Calculated properties

PBE0-D3(BJ)//ωB97X-D3(BJ) gives Br-atom loss on electron ionization of gaseous CHClBr (products: CHCl⁺ + Br + 2 e⁻) (remark: not checked against measurements) a thermodynamic threshold energy at 0 K of 12.25 eV. ωB97M-V//ωB97X-D3(BJ) predicts that the gas-phase dissociative ionization e⁻ + W(CO)4(SMe2) → W(CO)4⁺ + Me2S + 2 e⁻ (remark: not checked against measurements; far from the other functionals) has a thermodynamic threshold energy at 0 K of 9.51 eV. PBE0-D3(BJ)//ωB97X-D3(BJ) predicts that dissociative electron attachment to gas-phase SnBr producing Sn⁻ and Br (remark: not checked against measurements) has a thermodynamic threshold energy at 0 K of 2.16 eV. B2GP-PLYP-D3(BJ)//ωB97X-D3(BJ) gives the gas-phase dissociative ionization e⁻ + nBuSH → CH3CH2CH2CH2S⁺ (rearranged) + H + 2 e⁻ (parent molecule: 1-butanethiol) (remark: not checked against measurements) a thermodynamic threshold energy at 0 K of 9.74 eV. ωB97M-V//ωB97X-D3(BJ) gives the gas-phase dissociative electron attachment e⁻ + SiH3(OPh) → SiH2(OPh) + H⁻ (remark: not checked against measurements) a thermodynamic threshold energy at 0 K of 3.19 eV. PBE0-D3(BJ)//ωB97X-D3(BJ) gives the reaction SiClI2(g) + e⁻ → SiClI⁺(g) + I⁻(g) + e⁻ (remark: not checked against measurements) a thermodynamic threshold energy at 0 K of 7.69 eV. B2GP-PLYP-D3(BJ)//ωB97X-D3(BJ) predicts that the gas-phase dissociative ionization e⁻ + IrCp(CO)2 → Ir(CO)2⁺ + Cp + 2 e⁻ (remark: not checked against measurements; a ground state's spin is unsure) has a thermodynamic threshold energy at 0 K of 12.91 eV. PBE0-D3(BJ)//ωB97X-D3(BJ) gives the gas-phase dissociative electron attachment e⁻ + Ta(NEt)Br3 → Ta(NEt)Br2⁻ + Br (remark: not checked against measurements; a ground state's spin is unsure) a thermodynamic threshold energy at 0 K of 2.86 eV. r²SCAN-D4//ωB97X-D3(BJ) gives the gas-phase dissociative ionization e⁻ + Mg(OH)(OtBu) → Mg(OH) + OtBu⁺ (rearranged) + 2 e⁻ (remark: not checked against measurements) a thermodynamic threshold energy at 0 K of 9.80 eV. CCSD(T)//ωB97X-D3(BJ) gives the gas-phase dissociative electron attachment e⁻ + PHBr2 → PBr2 + H⁻ (remark: not checked against measurements) a thermodynamic threshold energy at 0 K of 2.34 eV. r²SCAN-D4//ωB97X-D3(BJ) predicts that the gas-phase ion-pair formation e⁻ + SiMe(OMe)3 → Si(OMe)3⁺ + CH3⁻ + e⁻ (remark: not checked against measurements) has a thermodynamic threshold energy at 0 K of 10.15 eV. r²SCAN-D4//ωB97X-D3(BJ) gives the gas-phase dissociative electron attachment e⁻ + TaCl4(OPh) → TaCl3(OPh) + Cl⁻ (remark: not checked against measurements) a thermodynamic threshold energy at 0 K of 0.46 eV. B2GP-PLYP-D3(BJ)//ωB97X-D3(BJ) predicts that the gas-phase ion-pair formation e⁻ + Sb(OMe)2 → Sb(OMe)⁻ + OCH3⁺ (rearranged) + e⁻ (remark: not checked against measurements) has a thermodynamic threshold energy at 0 K of 8.97 eV. B2GP-PLYP-D3(BJ)//ωB97X-D3(BJ) gives the dissociative attachment process e + MoSF4 → S⁻ + MoF4 in the gas phase (remark: not checked against measurements) a thermodynamic threshold energy at 0 K of 2.11 eV. ωB97M-V//ωB97X-D3(BJ) predicts that the reaction CoF(CO)3(g) + e⁻ → Co(CO)3⁻(g) + F(g) (remark: not checked against measurements; far from the other functionals; the double hybrid and the other functionals disagree; a ground state's spin is unsure) has a thermodynamic threshold energy at 0 K of 3.07 eV. r²SCAN-D4//ωB97X-D3(BJ) predicts that the gas-phase ion-pair formation e⁻ + TaCl5(NMe3) → TaCl4(NMe3)⁺ + Cl⁻ + e⁻ (remark: not checked against measurements) has a thermodynamic threshold energy at 0 K of 6.46 eV. B2GP-PLYP-D3(BJ)//ωB97X-D3(BJ) gives the gas-phase dissociative electron attachment e⁻ + (SiF3)2O → SiF3OSiF2⁻ + F (parent molecule: hexafluorodisiloxane) (remark: not checked against measurements) a thermodynamic threshold energy at 0 K of 4.33 eV. B2GP-PLYP-D3(BJ)//ωB97X-D3(BJ) predicts that the gas-phase dissociative ionization e⁻ + InH2Et → InH2 + C2H5⁺ + 2 e⁻ (remark: not checked against measurements) has a thermodynamic threshold energy at 0 K of 10.57 eV. B2GP-PLYP-D3(BJ)//ωB97X-D3(BJ) gives the dissociative attachment process e + TaFCl4 → F⁻ + TaCl4 in the gas phase (remark: not checked against measurements) a thermodynamic threshold energy at 0 K of 2.04 eV. CCSD(T)//ωB97X-D3(BJ) gives the gas-phase dissociative ionization e⁻ + AlBr3(OMe2) → AlBr2(OMe2) + Br⁺ + 2 e⁻ (remark: not checked against measurements) a thermodynamic threshold energy at 0 K of 16.22 eV. CCSD(T)//ωB97X-D3(BJ) predicts that the reaction CoO(OH)(g) + e⁻ → Co(OH)⁺(g) + O⁻(g) + e⁻ (remark: not checked against measurements; some of this molecule's thresholds have a large triples correction) has a thermodynamic threshold energy at 0 K of 11.24 eV. B2GP-PLYP-D3(BJ)//ωB97X-D3(BJ) predicts that the reaction NbF5(CO)(g) + e⁻ → NbF4(CO)⁻(g) + F(g) (remark: not checked against measurements) has a thermodynamic threshold energy at 0 K of 3.10 eV. r²SCAN-D4//ωB97X-D3(BJ) gives e + SnH3(NiPr2) → NiPr2 + SnH3+ + 2e (dissociative ionization, gas phase) (remark: not checked against measurements) a thermodynamic threshold energy at 0 K of 9.93 eV. PBE0-D3(BJ)//ωB97X-D3(BJ) gives the gas-phase dissociative electron attachment e⁻ + RuMe(CO)2 → Ru(CO)2 + CH3⁻ (remark: not checked against measurements) a thermodynamic threshold energy at 0 K of 2.31 eV. ωB97M-V//ωB97X-D3(BJ) predicts that the gas-phase dissociative ionization e⁻ + CoF(CO)3 → CoF(CO)2 + CO⁺ + 2 e⁻ (remark: not checked against measurements; a ground state's spin is unsure) has a thermodynamic threshold energy at 0 K of 15.00 eV. CCSD(T)//ωB97X-D3(BJ) gives the reaction InF3(g) + e⁻ → InF2⁻(g) + F(g) (remark: not checked against measurements) a thermodynamic threshold energy at 0 K of 1.21 eV. r²SCAN-D4//ωB97X-D3(BJ) gives the gas-phase dissociative electron attachment e⁻ + OsBr2 → OsBr⁻ + Br (remark: not checked against measurements; includes a large, rough spin-orbit shift) a thermodynamic threshold energy at 0 K of 1.59 eV. ωB97M-V//ωB97X-D3(BJ) gives the gas-phase dissociative electron attachment e⁻ + HfCl3I → HfCl3 + I⁻ (remark: not checked against measurements) a thermodynamic threshold energy at 0 K of 0.67 eV. PBE0-D3(BJ)//ωB97X-D3(BJ) gives the gas-phase dissociative electron attachment e⁻ + Fe(acac)2 → Fe(acac)⁻ + acac (acac: acetylacetonato) (remark: not checked against measurements) a thermodynamic threshold energy at 0 K of 4.30 eV. B2GP-PLYP-D3(BJ)//ωB97X-D3(BJ) predicts that the gas-phase dissociative ionization e⁻ + GaMe(nBu) → GaMe⁺ + nBu + 2 e⁻ (remark: not checked against measurements) has a thermodynamic threshold energy at 0 K of 9.01 eV. PBE0-D3(BJ)//ωB97X-D3(BJ) predicts that the dissociative (e,2e) reaction of gas-phase GaBr2I leading to neutral GaBr2 and the I⁺ ion (remark: not checked against measurements) has a thermodynamic threshold energy at 0 K of 13.20 eV. ωB97M-V//ωB97X-D3(BJ) gives the gas-phase dissociative electron attachment e⁻ + InMe2Br → InMeBr⁻ + CH3 (remark: not checked against measurements) a thermodynamic threshold energy at 0 K of 0.51 eV.